| Crystal | System | Theory | Remark | Result |
|---|---|---|---|---|
| gaseous Ni(CO)4 | name: tetracarbonylnickel | binary-encounter-Bethe (BEB) theory on Hartree-Fock orbitals with an ωB97M-V threshold | not checked against measurements; its ionization threshold is unsure; Hartree-Fock's electronic state may differ from DFT's | total EI cross section (70 eV) 12.6 Å²; total EI cross section (100 eV) 13.3 Å²; total EI cross section (200 eV) 12.2 Å²; total EI cross section (500 eV) 8.15 Å²; total EI cross section (1000 eV) 5.24 Å² |
| InGaZnO<sub>4</sub> in the amorphous phase | In atom (neighbours O at 2.04, 2.08, 2.11, 2.14 and 2.19 Å; nearest metal Ga at 2.93 Å; 3.88 Å from the defect) at an O vacancy (charge +2; the missing O was bonded to 1 In and 2 Ga; nearest metals In at 2.1 Å, Ga at 2.6 Å, Ga at 2.7 Å, Ga at 2.8 Å and Zn at 3.0 Å) | LAK on r2SCAN geometries | such values missed their lab check, which had only other elements; a learned potential made the glass; includes a lasting rearrangement of the glass | ¹¹⁵In NMR quadrupolar coupling parameter C_Q 313 MHz; quadrupolar asymmetry parameter η<sub>Q</sub> 0.29 |